Simulation summary

copper iridium osmium oxide (Cu2IrOsO6) (space group R-3) by SevenNet-0 (machine-learned potential) → volume 11 Å³/atom
TiPBr (space group P3m1), Ge substituting for P, 1 in 9 by DFT (LDA) (remark: doubtful: it includes the strain energy of another functional's geometry) → substitution energy 1.7 eV
BeZnSe2 (space group P3m1), (11-20) surface, 7.7 Å film by DFT (PBE) → surface energy 0.2 J/m2
W2SSe3 (space group C2/m), 2D sheet, 1 layer by GLLB-SC → mean electron effective mass 0.33 m_e